First-principles data

At the PBE0-D3(BJ)//ωB97X-D3(BJ) level, gaseous OsCl3⁻ (quintet, anion of: osmium trichloride) shows a relative electronic energy of the triplet (quintet = 0) of 0.39 eV. At the PBE0-D3(BJ)//ωB97X-D3(BJ) level, gaseous NbMe (name: methylniobium) (remark: the triplet is spin-contaminated, so the true gap may differ much) shows a relative electronic energy of the triplet (quintet = 0) of 0.60 eV. At the B2GP-PLYP-D3(BJ)//ωB97X-D3(BJ) level, gaseous RuOI⁻ (quintet, anion of: iodooxoruthenium) shows a relative electronic energy of the triplet (quintet = 0) of 0.35 eV. At the PBE0-D3(BJ)//ωB97X-D3(BJ) level, gaseous CoOI2⁻ (quintet, anion of: diiodooxocobalt) (remark: the triplet is spin-contaminated, so the true gap may differ much) shows a relative electronic energy of the triplet (quintet = 0) of 0.60 eV. According to ωB97M-V//ωB97X-D3(BJ), gaseous RuMeF (name: fluoro(methyl)ruthenium) has a relative electronic energy of the triplet (quintet = 0) of 0.28 eV. At the B2GP-PLYP-D3(BJ)//ωB97X-D3(BJ) level, gaseous WCl3⁻ (quintet, anion of: tungsten trichloride) (remark: the triplet is spin-contaminated, so the true gap may differ much) shows a relative electronic energy of the triplet (quintet = 0) of 0.47 eV. At the PBE0-D3(BJ)//ωB97X-D3(BJ) level, gaseous CoCl2(tmeda)⁺ (quintet, cation of: dichloro(tetramethylethylenediamine)cobalt) shows a relative electronic energy of the triplet (quintet = 0) of 0.45 eV. According to ωB97M-V//ωB97X-D3(BJ), gaseous Mo(NMe2)2 (name: bis(dimethylamido)molybdenum) has a relative electronic energy of the triplet (quintet = 0) of 0.31 eV. According to r2SCAN-D4//ωB97X-D3(BJ), gaseous CoF(NH2)⁺ (quintet, cation of: amidofluorocobalt) (remark: the triplet is spin-contaminated, so the true gap may differ much; a ground state's spin is unsure) has a relative electronic energy of the triplet (quintet = 0) of 0.23 eV. At the PBE0-D3(BJ)//ωB97X-D3(BJ) level, gaseous MoCl(OEt) (name: chloro(ethoxo)molybdenum) shows a relative electronic energy of the triplet (quintet = 0) of 0.79 eV. According to r2SCAN-D4//ωB97X-D3(BJ), gaseous CoCl2(NHMe2)⁺ (quintet, cation of: dichloro(dimethylamine)cobalt) has a relative electronic energy of the triplet (quintet = 0) of 0.30 eV. At the B2GP-PLYP-D3(BJ)//ωB97X-D3(BJ) level, gaseous WCp⁺ (quintet, cation of: (cyclopentadienyl)tungsten) (remark: a ground state's spin is unsure; the ion may have a lower form) shows a relative electronic energy of the triplet (quintet = 0) of -0.04 eV.